1. NaLiZnSeS in Cm: r²SCAN mean electronic relative permittivity 4.684, long-wavelength refractive index (mean over directions) 2.164